crystal; case; functional; remark; result
α-cristobalite SiO2(101) with 4.9 single silanols per nm²; "Hf atom (in C7H20HfN3; bonded to 3 N, and to 2 O of the surface) of the adsorbed product of the step O-Hf(NEtMe)3* + MeNH2 → O-Hf(NHMe)(NEtMe)2* + HNEtMe (earlier: Hf(NEtMe)4 binds at O-H and loses NEtMe as HNEtMe), coverage 0.61 per nm²"; PBEsol ΔSCF on r²SCAN+rVV10 geometries; "not checked against measurements; the product may have lower forms; less sure for a transition metal in a compound"; ΔBE(Hf 4f7/2) vs. Hf bonded to 4 N in Hf(NEtMe)4(g) 0.81 eV
amorphous HfO2 with 6.7 F per nm²; "surface Hf atom (bonded to F and 5 O, and to O of the adsorbate; 3.3 Å below the adsorbate-free surface's top heavy atom) beside reacted acetic acid (split into C2H3O2 (on Hf) and H (on O)), coverage 0.84 per nm²"; PBEsol ΔSCF on r²SCAN+rVV10 geometries; "its lab check passed, but had no case like this; one small patch, and a learned potential made the glass; the surface is metastable, as it has a lower form; other products may be lower; less sure for a transition metal in a compound"; ΔEB(Hf 4f7/2) relative to the substrate line 0.24 eV